Calculated properties

gas-phase dissociative ionization e⁻ + HfMe(NMe2)2 → Hf(NMe2)2 + CH3⁺ + 2 e⁻; PBE0-D3(BJ)//ωB97X-D3(BJ) (remark: not checked against measurements); thermochemical threshold energy at 0 K: 13.05 eV
gas-phase ion-pair formation e⁻ + ZnHMe → ZnMe⁺ + H⁻ + e⁻; B2GP-PLYP-D3(BJ)//ωB97X-D3(BJ) (remark: not checked against measurements); thermochemical threshold energy at 0 K: 10.00 eV
gas-phase dissociative ionization e⁻ + Rh(MeCp)(C2H4)2 → Rh(C2H4)2 + MeCp⁺ + 2 e⁻; B2GP-PLYP-D3(BJ)//ωB97X-D3(BJ) (remark: not checked against measurements; a ground state's spin is unsure); thermochemical threshold energy at 0 K: 11.71 eV
gas-phase dissociative ionization e⁻ + SnMe3(acac) → SnMe2(acac)⁺ + CH3 + 2 e⁻, acac: acetylacetonato; r2SCAN-D4//ωB97X-D3(BJ) (remark: not checked against measurements); thermochemical threshold energy at 0 K: 7.52 eV
gas-phase ion-pair formation e⁻ + SiMe3F → SiMe2F⁺ + CH3⁻ + e⁻; r2SCAN-D4//ωB97X-D3(BJ) (remark: not checked against measurements); thermochemical threshold energy at 0 K: 10.71 eV
gas-phase ion-pair formation e⁻ + Ga(NEtMe)3 → Ga(NEtMe)2⁻ + NEtMe⁺ (rearranged) + e⁻; PBE0-D3(BJ)//ωB97X-D3(BJ) (remark: not checked against measurements); thermochemical threshold energy at 0 K: 6.66 eV
gas-phase dissociative ionization e⁻ + SiMe3(NCO) → SiMe3 + NCO⁺ + 2 e⁻; B2GP-PLYP-D3(BJ)//ωB97X-D3(BJ) (remark: not checked against measurements); thermochemical threshold energy at 0 K: 17.17 eV
Br atom elimination from SF<sub>2</sub>Br upon gas-phase electron capture to leave the SF<sub>2</sub>⁻ anion; CCSD(T)//ωB97X-D3(BJ) (remark: not checked against measurements); thermochemical threshold energy at 0 K: -1.06 eV